First-principles data

Sn5S2Se3 (space group I4/mmm) (on the lattice of Pb5S2Se3) was studied in hybrid DFT (HSE06), where its theoretical minimum direct band gap equals 0.255 eV.
In experiments on CuAlSe2 (chalcopyrite, I-42d), the band gap is 2.71 eV. Within RS-DDH, CuAlSe2 (space group P42/m) is found to have a theoretical minimum direct band gap of 4.438 eV.
Nb<sub>2</sub>SrBa<sub>3</sub>O<sub>9</sub> (space group P-3m1, #164) was studied in MS-PBEl, where its theoretical minimum direct band gap equals 3.342 eV.
Within DD-r2SCANH, SrNaSeCl (space group R3m, #160) is found to have a theoretical minimum direct band gap of 4.750 eV.
LuNaS<sub>2</sub> (space group R-3m, #166) (+1.5% equibiaxial strain in (0001)) was studied in DD-RSH-CAM, where its theoretical minimum direct band gap equals 5.101 eV.
AlGaCu<sub>2</sub>O<sub>4</sub> (space group P-6m2, #187) was studied in hybrid DFT (HSE06), where its theoretical minimum direct band gap equals 3.861 eV.
Within hybrid DFT (HSE06), In4AlP3Sb2 (space group Imm2) is found to have a theoretical minimum direct band gap of 0.715 eV and a hole effective mass m<sub>h</sub>* harmonically averaged over directions of 0.148 m₀.
Zn<sub>3</sub>BeTe<sub>4</sub> (space group P-43m, #215) (+0.75% equibiaxial strain in (111)) was studied in hybrid DFT (HSE06), where its theoretical minimum direct band gap equals 2.615 eV.
Within SCAN0, ZrAuCsF<sub>6</sub> (space group C2, #5) (same cell size and shape as CsInZrF<sub>6</sub>) is found to have a theoretical minimum direct band gap of 4.568 eV.
ScLaF<sub>6</sub> (space group Fm-3m, #225) (same cell size and shape as LaGaF<sub>6</sub>) was studied in DD-r2SCANH, where its theoretical minimum direct band gap equals 12.90 eV.
VSr<sub>3</sub>PO<sub>8</sub> (space group R3m, #160) (under 10 GPa) was studied in hybrid DFT (HSE06), where its theoretical minimum direct band gap equals 5.896 eV.
Within DD-r2SCANH, Janus SnSSe (space group P3m1) (+2% uniaxial strain along [11-20]) is found to have a theoretical minimum direct band gap of 2.240 eV.